DFT results

1. Rb2NaBiBr6 (Fm-3m): DD-r²SCANH with spin-orbit coupling excess of the least direct gap over the band gap by DD-r2SCANH 0.32 eV
2. TlLaSe2 (thallium lanthanum selenide) (R-3m, No. 166): DD-r²SCANH with spin-orbit coupling excess of the least direct gap over the band gap by DD-r2SCANH 0.50 eV
3. Ag4CuI4Br (I-4): DD-r²SCANH with spin-orbit coupling excess of the least direct gap over the band gap by DD-r2SCANH 0.00 eV
4. Ba2ThPoO6 (R-3, No. 148): DD-r²SCANH with spin-orbit coupling excess of the least direct gap over the band gap by DD-r2SCANH 0.00 eV
5. SrCdSbBr (P-3m1, No. 164): DD-r²SCANH with spin-orbit coupling excess of the least direct gap over the band gap by DD-r2SCANH 0.01 eV
6. Hg2GaTe3I (P1, No. 1): DD-r²SCANH with spin-orbit coupling excess of the least direct gap over the band gap by DD-r2SCANH 0.00 eV
7. K2NaInP2 (potassium sodium indium phosphide) (Ibam, No. 72): DD-r²SCANH with spin-orbit coupling excess of the least direct gap over the band gap by DD-r2SCANH 0.00 eV
8. GaAsCl (P-3m1, No. 164): DD-r²SCANH with spin-orbit coupling excess of the least direct gap over the band gap by DD-r2SCANH 0.00 eV
9. zircon-type LuPO4 (I41/amd): DD-r²SCANH with spin-orbit coupling excess of the least direct gap over the band gap by DD-r2SCANH 0.00 eV
10. LiLuMgN2 (lithium lutetium magnesium nitride) (P3m1, No. 156): DD-r²SCANH with spin-orbit coupling excess of the least direct gap over the band gap by DD-r2SCANH 0.75 eV
11. MgAl2Si2 (magnesium aluminum silicide) (I-42d, No. 122): DD-r²SCANH excess of the least direct gap over the band gap by DD-r2SCANH 0.21 eV
12. KReO4 (I41/a): DD-r²SCANH with spin-orbit coupling excess of the least direct gap over the band gap by DD-r2SCANH 0.00 eV